Computed values

beta-Si3N4 (P63/m), Se on N's site, on the N site with 3 Si neighbours at a mean 1.74 Å, net spin 0 μB at charge -1 and 1 μB at charge -2, in a metastable form at charge -1 by HSE06 (remark: it has rearranged away from the named sites; one charge is never the lowest (negative U)) -> mass-weighted structural difference ΔQ = (Σ mi ΔR_i²)^½ between charge states -1 and -2 4.34 amu^½ Å, largest atomic displacement between the -1 and -2 charge states 0.41 Å
AlN, substitutional silicon on the nitrogen site, net spin moment: 2 μB for charge +3, 3 μB for charge +2 by HISS (remark: one charge is never the lowest (negative U); the spin is unsure) -> mass-weighted structural difference ΔQ = (Σ mi ΔR_i²)^½ between charge states +3 and +2 5.77 amu^½ Å, largest atomic displacement between the +3 and +2 charge states 0.71 Å
monoclinic HfO2 (P21/c), Sr on Hf's site next to interstitial H, net spin 1 μB at charge +2 and 0 μB at charge +1, in a metastable form at charge +1 by HSE06 -> mass-weighted structural difference ΔQ = (Σ mi ΔR_i²)^½ between charge states +2 and +1 3.47 amu^½ Å, largest atomic displacement between the +2 and +1 charge states 0.19 Å
monoclinic Ga2O3, nitrogen interstitial, spin state with total moment 1 μB for defect charge +2 and 2 μB for defect charge +1, metastable form of the defect at charge +2 by HISS -> mass-weighted structural difference ΔQ = (Σ mi ΔR_i²)^½ between charge states +2 and +1 5.64 amu^½ Å, largest atomic displacement between the +2 and +1 charge states 0.59 Å
α-quartz SiO2 (P3_221), potassium interstitial, net spin moment: 0 μB for charge +1, 1 μB for charge 0 by HSE06 (remark: one charge is never the lowest (negative U)) -> mass-weighted structural difference ΔQ = (Σ mi ΔR_i²)^½ between charge states +1 and 0 8.97 amu^½ Å, largest atomic displacement between the +1 and 0 charge states 0.87 Å
Si, germanium–hydrogen defect pair (Ge_Si–H_i), net spin moment: 0 μB for charge +1, 1 μB for charge 0 by HSE06 (remark: one charge is never the lowest (negative U)) -> mass-weighted structural difference ΔQ = (Σ mi ΔR_i²)^½ between charge states +1 and 0 0.68 amu^½ Å, largest atomic displacement between the +1 and 0 charge states 0.06 Å
α-Al2O3, substitutional phosphorus on the oxygen site, spin state with total moment 0 μB for defect charge +3 and 1 μB for defect charge +2, metastable form of the defect at charge +3 by HSE06 (remark: it has rearranged away from the named sites; one charge is never the lowest (negative U)) -> mass-weighted structural difference ΔQ = (Σ mi ΔR_i²)^½ between charge states +3 and +2 3.48 amu^½ Å, largest atomic displacement between the +3 and +2 charge states 0.46 Å
4H-SiC (P63mc), Rh on Si's site, on the hexagonal site of Si, net spin 2 μB at charge -1 and 3 μB at charge -2 by r²SCAN -> mass-weighted structural difference ΔQ = (Σ mi ΔR_i²)^½ between charge states -1 and -2 0.59 amu^½ Å, largest atomic displacement between the -1 and -2 charge states 0.07 Å
V_O defect in the interface region of a-Al2O3 on a-In3GaZn2O8, site with 3 In and 1 Zn neighbors in amorphous In3GaZn2O8, 5.4 Å away from interface 1 by HSE06 (remark: one site in one model; one charge is only metastable; the glass itself may hold the carrier; a nearby site is lower; a lower state of another sort isn't counted; not converged with the cell's size; a lower structure may be missing; this method missed its lab check; includes rebonding) -> mass-weighted atomic displacement on charge capture or emission, ΔQ (+2/0) 16.1 amu^½ Å
Ga vacancy near the interface of Al2O3 on GaN(0001), 1.6 Å deep in GaN from interface 2, the N-polar (000-1) face of GaN in contact with Al2O3, 4-fold N coordinated by HSE06 (remark: one site in one model; the defect moves or rebonds away from this site; this method missed its lab check; includes rebonding) -> mass-weighted atomic displacement on charge capture or emission, ΔQ (+2/-1) 11.6 amu^½ Å
F interstitial near the amorphous HfO2/amorphous InGa3Zn2O8 interface, a-HfO2, distance to interface 1 = 0.1 Å, q = +1: bonds to 1 Hf + 1 Zn, q = -1: bonds to 2 Hf + 1 Zn by HSE06 (remark: one site in one model; this method missed its lab check; includes rebonding) -> mass-weighted atomic displacement on charge capture or emission, ΔQ (+1/0) 13.9 amu^½ Å
InGaZnO4 (P2/m), substitutional phosphorus on the oxygen site, ordered cation arrangement, at the O site with 3 In and 1 Zn nearest neighbours, mean distance 2.12 Å, net magnetization 0 μB in charge state +7 and 1 μB in charge state +6, metastable structure in charge state +7 by r²SCAN (remark: it has rearranged away from the named sites; one charge is never the lowest (negative U); an unsure charge correction; one charge would lose its carrier to a band) -> mass-weighted structural difference ΔQ = (Σ mi ΔR_i²)^½ between charge states +7 and +6 10.76 amu^½ Å, largest atomic displacement between the +7 and +6 charge states 0.72 Å
monoclinic ZrO2, substitutional ruthenium on the zirconium site, net spin moment: 2 μB for charge +2, 3 μB for charge +1 by HISS (remark: the spin is unsure) -> mass-weighted structural difference ΔQ = (Σ mi ΔR_i²)^½ between charge states +2 and +1 4.18 amu^½ Å, largest atomic displacement between the +2 and +1 charge states 0.50 Å
GaN, substitutional palladium on the gallium site, net spin moment: 3 μB for charge 0, 2 μB for charge -1 by HSE06 -> mass-weighted structural difference ΔQ = (Σ mi ΔR_i²)^½ between charge states 0 and -1 1.25 amu^½ Å, largest atomic displacement between the 0 and -1 charge states 0.17 Å
H_i near the Al2O3/Al0.25Ga0.75N(0001) interface, 5.0 Å into the Al0.25Ga0.75N from interface 2, the N face, (000-1), of Al0.25Ga0.75N against Al2O3, bonded to 1 Ga + 1 N at charge +1, bonded to 1 Al + 2 Ga at charge -1 by HSE06 (remark: one site in one model; this method missed its lab check; includes rebonding) -> mass-weighted atomic displacement on charge capture or emission, ΔQ (+1/-1) 7.7 amu^½ Å
near-interfacial V_Si center in a SiO2-on-Si(110) stack, 1.0 Å into Si from interface 1, site bonded to 1 O and 3 Si by HSE06 (remark: one site in one model; includes a wider rearrangement of the stack; this method missed its lab check; includes rebonding) -> mass-weighted atomic displacement on charge capture or emission, ΔQ (+1/0) 19.4 amu^½ Å